DFT results

Within DFT-PBEsol, a (110) slab of Fe3Co3Ni intermetallic (space group I4mm, no. 107) (8.7 Å thin film) is found to have a net moment of 1.92 μB per atom.
Within PBEsol+U+SOC, a 2D sheet of lead manganese bromide PbMn2Br6 (space group C2/m, no. 12) (2-layer slab) is found to have a net moment of 1.11 μB per atom.